DFT results

When an isolated sheet of trigonal Li2H6PtO6 (P-3) (2 ML) is calculated with TASK, the ionisation energy is 4.45 eV.